1. ordered Mg0.5Cd0.5O (space group R-3m, #166): DFT-PBEsol volume per atom 11.1 Å³/atom
2. TaIrNiZn (space group I-4m2): SevenNet-l3i5 (machine-learned potential) volume per atom 14.3 Å³/atom
3. CuMo3 (space group Immm, #71): optB88-vdW volume per atom 15.1 Å³/atom
4. W2ReV3P6 (space group P-31m, #162): DFT-HSE06 volume per atom 13.4 Å³/atom